Calculated properties

Within r²SCAN, RuPdSi2 [P4/mmm] is found to have an E_f of -0.4 eV/atom. ScGe2InSe5 [P3m1] (lattice parameters set to ScGe2BiSe5 values) was studied in r2SCAN+rVV10, where its average nearest-neighbour interatomic distance equals 2.643 Å and its mean bond length between the In site and its 6 nearest neighbours equals 2.802 Å. Within PET-OMAD-S (machine-learned potential), Zr3TaN [Pm-3m] is found to have an E_f of -0.8 eV/atom. KMgAsCl6 [P312] was studied in PET-MAD-S 1.6 (machine-learned potential), where its lowest optical-branch frequency at the BZ center (negative for an imaginary mode) equals 60.69 cm⁻¹. Within rVV10, mercurous nitrite [P21/c] (pressure: 3 GPa) is found to have a lowest optical-branch frequency at the BZ center (negative for an imaginary mode) of 26.56 cm⁻¹. Within GAM, Ta3AsP2 [Fdd2] is found to have an average volume per atom of 15 Å3/atom. Within PBEsol, Zn7S4Te3 [R3m] is found to have a Voigt–Reuss–Hill shear modulus of 28.45 GPa, a Young's modulus (Voigt–Reuss–Hill average) of 74.05 GPa, a second-order elastic constant C11 of 105.7 GPa, a second-order elastic constant C12 of 41.11 GPa and a second-order elastic constant C13 of 36.87 GPa. KRbGa2Te4 [I422] was studied in LDA, where its electron effective mass m* equals 0.24 m_e. Within HSEsol, chalcopyrite copper gallium sulfide is found to have a calculated direct band gap of 2.243 eV. In the lab, CuGaS2 (I-42d) shows a band gap of 2.4 eV. lead selenide [P4/nmm] was studied in rVV10, where its lowest optical-branch frequency at the BZ center (negative for an imaginary mode) equals 46.28 cm⁻¹. Within r²SCAN, TaGeP [P4/nmm] is found to have an E_f of -0.5 eV/atom. Within r²SCAN, Li7TaO6 [R3] ((11-20)-plane biaxial strain: -1.5%) is found to have an elastic strain energy of 2.582 meV per atom and an average in-plane stress (tensile positive) of -3.030 GPa. Within r²SCAN, ZnIn4As4S [R3m] (on the lattice of ZnIn4P4S) is found to have a lowest optical-branch frequency at the BZ center (negative for an imaginary mode) of 29.48 cm⁻¹. Within PET-MAD-S 1.6+D3(BJ) (machine-learned potential), SnPtS2Se2 [C2/m] (+1.6% uniaxial strain along [001], other dimensions held) (remark: without LO-TO splitting) is found to have a top zone-centre optical mode of 320 cm⁻¹. anti-CdI2-type Ti2O [P-3m1] (+3% shear strain between [11-20] and [1-100]) was studied in HSE12s, where its electronic DOS in a window of about ±0.2 eV centered on the Fermi energy equals 0.258 states/eV per atom, its average vF equals 5.183 10⁵ m/s, its elastic strain energy equals 4.559 meV per atom and its shear stress σs equals 4.282 GPa. Ca2La2Rh [P4/mmm] was studied in optB88-vdW, where its electronic DOS in a window of about ±0.2 eV centered on the Fermi energy equals 0.966 states/eV per atom.